DFT results

According to DFT-HSE06, the (100) surface of Ag2AlF5 (silver aluminum fluoride) (Immm, orthorhombic) (9.2 Å slab) has a mean distance to the nearest neighbour of 1.950 Å, a distance between the film's outermost nuclei of 7.609 Å and a shortest distance between two atoms of 1.745 Å. At the DFT-r2SCAN level, the (11-20) surface of CaCuSb (calcium copper antimonide) (P63/mmc, hexagonal) (8.8 Å slab) shows a mean distance to the nearest neighbour of 2.693 Å, a distance between the film's outermost nuclei of 6.915 Å and a shortest distance between two atoms of 2.483 Å. At the DFT-r2SCAN level, the (100) surface of SrIr2Si2 (strontium iridium silicide) (I4/mmm, tetragonal) (16.4 Å slab) shows a mean distance to the nearest neighbour of 2.523 Å, a distance between the film's outermost nuclei of 15.25 Å and a shortest distance between two atoms of 2.278 Å. According to DFT-r2SCAN, the (010) surface of RuAl2 (Fddd) (10.0 Å film) has a mean distance to the nearest neighbour of 2.554 Å, a distance between the film's outermost nuclei of 9.082 Å and a shortest distance between two atoms of 2.544 Å. At the DFT-r2SCAN level, the (11-20) surface of Ga2In2BAs5 (R3m, rhombohedral) (8.0 Å slab) shows a mean distance to the nearest neighbour of 2.359 Å, a distance between the film's outermost nuclei of 7.074 Å and a shortest distance between two atoms of 2.031 Å. At the DFT-r2SCAN level, the (10-10) surface of NiHf2AsP (P63/mmc, hexagonal) (6.5 Å slab) shows a mean distance to the nearest neighbour of 2.404 Å, a distance between the film's outermost nuclei of 5.021 Å and a shortest distance between two atoms of 2.062 Å. According to DFT-PBEsol, a (101)-oriented slab of Y-Ru-Ag compound Y5RuAg4 (about 10 Å thick, orientation given in the ordered crystal's axes, with gold in place of the outermost silver) has a mean distance to the nearest neighbour of 2.918 Å, a height between the outermost atoms of 9.547 Å and a distance from a replaced site to the nearest atom of the rest of the film of 2.900 Å. According to DFT-r2SCAN, the (110) surface of Hf-Ti-Mo-Cu compound HfTiMoCu (P4mm, tetragonal) (9.1 Å slab) has a mean distance to the nearest neighbour of 2.618 Å, a distance between the film's outermost nuclei of 6.985 Å and a shortest distance between two atoms of 2.553 Å. According to DFT-HSE06, the (010) surface of Na2CrF4 (sodium chromium fluoride) (P21/c, monoclinic) (14.0 Å slab) has a mean distance to the nearest neighbour of 2.055 Å, a distance between the film's outermost nuclei of 12.97 Å and a shortest distance between two atoms of 1.973 Å. At the DFT-r2SCAN level, the (11-20) surface of Hf2Ni3CuAl2 (P3m1) (6.1 Å film) shows a mean distance to the nearest neighbour of 2.460 Å, a distance between the film's outermost nuclei of 4.271 Å and a shortest distance between two atoms of 2.358 Å. According to DFT-PBEsol, the (100) surface of UNi2P2 (uranium nickel phosphide) (I4/mmm, tetragonal) (7.4 Å slab) has a mean distance to the nearest neighbour of 2.312 Å, a distance between the film's outermost nuclei of 5.756 Å and a shortest distance between two atoms of 2.160 Å. According to DFT-HSE06, the (010) surface of MnCO3 (P2/c, monoclinic) (14.3 Å slab) (remark: not the ground state) has a mean distance to the nearest neighbour of 1.451 Å, a distance between the film's outermost nuclei of 12.94 Å and a shortest distance between two atoms of 1.269 Å. According to DFT-PBEsol, the (010) surface of In-Ga-Bi compound In6Ga2Bi (C2/m, monoclinic) (7.0 Å slab) has a mean distance to the nearest neighbour of 3.043 Å, a distance between the film's outermost nuclei of 4.979 Å and a shortest distance between two atoms of 2.888 Å. According to DFT-PBEsol, the (110) surface of Hf-Ta-Mn compound Hf3TaMn4 (P4/mmm, tetragonal) (8.7 Å slab) has a mean distance to the nearest neighbour of 2.593 Å, a distance between the film's outermost nuclei of 6.772 Å and a shortest distance between two atoms of 2.512 Å. According to r2SCAN+D3(BJ), a two-dimensional crystal of SnZnSe2 (tin zinc selenide) (P63mc, hexagonal) (1-layer slab) has a mean distance to the nearest neighbour of 2.546 Å, a height between the outermost atoms of 4.873 Å and a lattice constant a of 3.981 Å. At the DFT-r2SCAN level, the (001) surface of Ta-Ru-Pt compound Ta5Ru6Pt (Immm, orthorhombic) (19.0 Å slab) shows a mean distance to the nearest neighbour of 2.633 Å, a distance between the film's outermost nuclei of 17.44 Å and a shortest distance between two atoms of 2.507 Å. At the DFT-r2SCAN level, the (10-10) surface of Lu-Cu-In compound LuCuIn (P-62m, hexagonal) (6.3 Å slab) shows a mean distance to the nearest neighbour of 2.739 Å, a distance between the film's outermost nuclei of 4.820 Å and a shortest distance between two atoms of 2.671 Å. At the DFT-r2SCAN level, the (100) surface of ScIn3AlN5 (scandium indium aluminum nitride) (Imm2, orthorhombic) (5.1 Å slab) shows a mean distance to the nearest neighbour of 2.025 Å and a shortest distance between two atoms of 1.857 Å. According to DFT-r2SCAN, the (11-20) surface of TaSnSe2 (P-6m2) (5.1 Å film) has a mean distance to the nearest neighbour of 2.637 Å, a distance between the film's outermost nuclei of 3.896 Å and a shortest distance between two atoms of 2.490 Å. According to DFT-r2SCAN, the (100) surface of Mg-Ag-In compound Mg2Ag2In (P4/mbm, tetragonal) (11.3 Å slab) has a mean distance to the nearest neighbour of 2.805 Å, a distance between the film's outermost nuclei of 9.671 Å and a shortest distance between two atoms of 2.755 Å. According to DFT-r2SCAN, the (100) surface of Ru-Ni-Al compound Ru2Ni3Al5 (Cmmm, orthorhombic) (8.1 Å slab) has a mean distance to the nearest neighbour of 2.477 Å, a distance between the film's outermost nuclei of 6.236 Å and a shortest distance between two atoms of 2.384 Å. According to DFT-PBEsol, the (100) surface of Mn-Al compound MnAl (Pmma, orthorhombic) (14.9 Å slab) has a mean distance to the nearest neighbour of 2.562 Å, a distance between the film's outermost nuclei of 13.04 Å and a shortest distance between two atoms of 2.549 Å. According to DFT-PBEsol, a (111)-oriented slab of Pd-In compound PdIn2 (thickness of about 7 Å, with substitution of the outermost In by Cd) has a mean distance to the nearest neighbour of 2.696 Å, a height between the outermost atoms of 4.988 Å and a distance from a replaced site to the nearest atom of the rest of the film of 2.715 Å. According to r2SCAN+rVV10, a sheet of CaMnCl4 (P2/m) (1 layer) has a mean distance to the nearest neighbour of 2.575 Å, a height between the outermost atoms of 2.854 Å, a lattice constant a of 3.854 Å and a lattice constant b of 6.689 Å.